Simulation summary

Task: estimate the rev-vdW-DF2 result for N2H4* → 2 NH2* on Cp-precovered Mo(321) (2.4 Cp/nm²) (1.67 nm² cell) (remark: the layer has a lower arrangement that the search missed).
Answer: d(N–N) at the saddle point for the bond being cleaved 1.82 Å, absolute value of the transition-state imaginary frequency, frozen slab 550 1/cm, transition-state net Bader charge of the adsorbate -0.31 e and E_ZPE(TS) − E_ZPE(IS) -0.10 eV